Relaxed structures from a DFT study of the aqueous cleavage of the Al-Sb bond of Al(OH)2(H2O)-SbH2 (a cluster model of AlSb) by acid hydrolysis with H3O⁺; 3 further explicit waters, hydrolysis

They can include metastable forms and fragments. Learned potentials proposed many of the starting structures.

An intermediate (1 Al, 15 H, 7 O and 1 Sb atoms, charge +1, singlet), relaxed in B3LYP-D4 in a continuum of water:
24
pbc="F F F"
O -1.666 0.752 0.655
Al 0.161 0.203 0.211
O 1.949 -0.224 -0.418
O -0.52 -1.368 -0.745
Sb -3.157 0.408 -2.76
O 2.86 -1.669 1.575
O 0.418 -0.671 1.751
O -0.1 1.216 -1.397
O 0.813 1.869 1.02
H -2.358 0.688 -0.044
H 2.493 -0.75 0.245
H -1.271 -1.23 -1.368
H -0.746 -2.141 -0.2
H -3.853 0.522 -1.172
H -2.806 -1.268 -2.462
H 2.515 0.484 -0.766
H 3.477 -1.233 2.183
H -2.046 0.367 1.462
H -0.308 -1.21 2.091
H 1.947 -1.393 1.872
H 0.604 1.219 -2.068
H -0.98 1.065 -1.904
H 1.166 2.58 0.459
H 1.409 1.785 1.783

The products' complex (1 Al, 15 H, 7 O and 1 Sb atoms, charge +1, singlet), relaxed in B3LYP-D4 in a continuum of water:
24
pbc="F F F"
O -0.779 -2.019 1.051
Al 0.655 -0.677 1.126
O -0.67 0.641 1.213
O 1.319 -1.294 2.622
Sb 0.339 2.373 -1.934
O -2.589 0.403 -0.48
O 1.087 -1.129 -0.526
O 1.967 0.804 1.266
O -1.292 -1.738 -1.564
H -1.479 -2.001 1.722
H -1.462 0.57 0.563
H 2.087 1.401 0.506
H 0.956 -2.123 2.958
H 0.459 3.015 -0.343
H 1.87 1.603 -1.777
H -2.249 -0.347 -1.024
H -0.394 1.573 1.225
H 2.854 0.58 1.593
H 1.705 -0.546 -0.988
H -0.325 -1.526 -1.453
H -1.212 -2.104 0.162
H 1.078 3.78 -2.596
H -2.554 1.174 -1.068
H -1.369 -2.413 -2.255
